- a-HfO2 (6.7 OH/nm²), surface O atom (bonded to H and 3 Hf; donating an H bond to Cl; 2.5 Å below the adsorbate-free surface's top heavy atom) beside intact adsorbed SiMeCl3, adsorption density 0.84 nm⁻²: r2SCAN+rVV10 (remark: one small patch, and a learned potential made the glass; at best metastable, as a reacted form is lower; a bond of the surface opens) bond length d(O-H) 0.98 angstrom, distance from O to its nearest bonded Hf neighbour 2.09 angstrom, longest O–Hf bond length 2.36 angstrom, d(H···Cl) of the donated H-bond 2.20 angstrom
- amorphous Ga-Zn oxide (Ga:Zn = 1:1), O atom (bonded to 1 Ga and 3 Zn; 2.68 Å from the defect) at interstitial H (charge -1; as H on metal; nearest metals Zn at 1.6 Å, Zn at 1.7 Å, Ga at 2.8 Å, Ga at 3.3 Å and Zn at 3.4 Å): r2SCAN (remark: such values missed their lab check; a learned potential made the glass; usually not the lowest form at this charge; includes a lasting rearrangement of the glass) ¹⁷O quadrupole coupling constant (C_Q) -2.60 MHz, electric field gradient asymmetry parameter 0.47
- a-InZnO (In:Zn = 2:1), O atom (bonded to 4 In; 2.88 Å from the defect) at interstitial H (charge +1; as a hydroxyl; nearest metals Zn at 2.4 Å, In at 2.6 Å, In at 2.7 Å, In at 2.7 Å and Zn at 3.0 Å): LAK on r2SCAN geometries (remark: such values missed their lab check; a learned potential made the glass; includes a lasting rearrangement of the glass) ¹⁷O quadrupole coupling constant (C_Q) 2.27 MHz
- oxygen vacancy near the interface of (0001)-oriented Al0.25Ga0.75N with Al2O3, 1.1 Å into the amorphous Al2O3 from interface 1, the Ga face, (0001), of Al0.25Ga0.75N against Al2O3, total charge 0, reaction: the O vacancy + H2 → 2 H on its cations: r2SCAN+rVV10 (remark: one path at one site in one model; not checked against measurements) final-state energy, EFS, with the bare neutral site and H2 in the gas phase as the energy zero -1.17 eV
- Nb4N3 (space group I4/mmm), point defect Cl_i, most favorable position, Cl surrounded by 6 Nb and 12 N atoms, supplied by HCl decomposition with H2 evolution: r2SCAN (remark: not checked against measurements) solution energy without ZPE correction 3.47 eV, zero-point-corrected energy of solution ΔE_sol 3.48 eV
- AlN:Li,Si (4.17 and 8.33 cat%, respectively), layered hexagonal structure with the layers fixed flat, relaxed lattice parameters and positions (zero stress), one Al42Si4Li2N48 SQS, no configurational averaging: LDA (remark: not checked against measurements) E − Ewz 186.9 meV per formula unit
- bare cubic TaN(100), distorted, W atom (bonded to 4 N, and to N of the surface) of intact adsorbed W(NtBu)2(NMe2)2, coverage 0.65 per nm²: RPBE ΔSCF on r2SCAN+rVV10 geometries (remark: its lab check passed, but had no case like this; the thin slab distorts; the surface is metastable, as it has a lower form; the slab is probably too thin, so it may be 0.4 eV off; its calibration, in a metal, may not carry over; at best metastable, as a reacted form is lower; a bond of the surface opens; less sure for a transition metal in a compound) W 4f7/2 BE (vs. EF, one-point calibration to experiment) 32.70 eV
- O vacancy with 2 added H atoms near the monoclinic HfO2(001)/amorphous SiO2 interface, distance to interface 1 = 2.5 Å, in m-HfO2: TASK (remark: one site in one model; the same calculation in HSE06 missed its lab check) ε(+2/0) − E_VBM (monoclinic HfO2) 3.16 eV, ε(0/-2) − E_VBM (monoclinic HfO2) 4.94 eV
- ferroelectric LiNbO3 (space group R3c), Ba on Li's site, with the pure elements as reservoirs: rev-vdW-DF2 with HSE06 band edges (remark: not converged with the cell's size; not checked against measurements) defect formation energy at mid-gap -0.33 eV, defect charge state q (EF at midgap) 1 e
- CoH(PF3)4/AlH3(N(CH3)3) thermal ALD process for CoAl on Al/Co-terminated CoAl(110), doses: 10 Pa for 2 s then 100 Pa for 10 s, with 5 s purges: a mean-field microkinetic model on optB88-vdW//rev-vdW-DF2 (worse than guessing on published processes) (remark: this model missed its lab check; growth from the precursor alone may be false; the cycles deposit an excess of the co-reactant's metal, with solid C favoured; the co-reactant alone keeps depositing its own metal; not yet steady) net Co GPC at 400 °C 0.036 atoms/nm²
- reaction Cu(P(CH3)3)(acac)* → Cu(CH3C(O)CHC(CH2)O)(P(CH3)3)* + H* on Al/Cu-terminated θ-CuAl2(101), acac: acetylacetonate: harmonic transition-state theory on optB88-vdW//rev-vdW-DF2 (remark: the same calculation in rev-vdW-DF2 missed its lab check on barriers; only an estimate, as no saddle converged) log10 of the forward rate constant in s⁻¹ at 200 °C 4.9, log10 of the forward rate constant in s⁻¹ at 300 °C 6.2, log10 of the forward rate constant in s⁻¹ at 400 °C 7.1, log10(k_rev/s⁻¹) at 300 °C, per site at unit coverages 5.1, base-10 logarithm of the reactive sticking coefficient at 300 °C 0.0
- bixbyite In2O3 (space group Ia-3), vanadium (V, which isn't a vacancy) on In's site, charge +1, spin 1/2, on the In site with 6 O at a mean 2.19 Å, about C2 symmetry, nucleus: In with 6 O at 2.13 to 2.26 Å, 3.35 Å from the atom with the most spin, mean of 2 alike: r2SCAN on HSE06 geometries (remark: the isotropic part lacks core polarization) isotropic part of the ¹¹⁵In hyperfine interaction 155 MHz, ¹¹⁵In anisotropic HF coupling A_aniso (A∥ = A_iso + 2A_aniso) 2.85 MHz
- zinc-blende SiGe (space group F-43m), B on Si's site next to interstitial O, an ordered alloy, charge -1, C1 but nearly Cs symmetry, local vibrational mode: the 6th highest of 6, mostly of atoms other than the defect's O and B: r2SCAN (remark: the structure may be metastable in r2SCAN) harmonic vibrational frequency 424 1/cm
- alpha-quartz silica (space group P3221), Zr_Si–O_i, μ_tot(q = +1) = 1 μB, μ_tot(q = 0) = 0 μB: r2SCAN (remark: it has rearranged away from the named sites; one vibration describes it poorly; from an extrapolated curve; such values missed their lab check) Huang–Rhys factor on the q = +1 potential energy surface, starting from the q = 0 structure 49
- vacant N site close to the coherent, pseudomorphic Al0.5Ga0.5N/GaN(0001) interface, 0.9-Å depth in GaN relative to interface 2, (000-1) (N-polar) GaN face adjoining Al0.5Ga0.5N, bonded to 1 Al plus 3 Ga atoms: HSE06 (remark: one site in one model) M_tot (spin) for charge state +1 0.00 μ_B, d(Ga–Ga), shortest across the vacancy in the +1 charge state 3.16 angstrom
- O vacancy near the a-SiO2/monolayer-MoS2 interface, 2-coordinate site (bonded to Si) in a-SiO2, 6.1 Å away from interface 1, electron chemical potential at the single-layer MoS2 VBM, O2 molecules as reservoir: HISS (remark: one site in one model; not checked against measurements) E_f (q = +2) 5.11 eV, E_f (q = +1) 5.87 eV, E_f (q = 0) 6.06 eV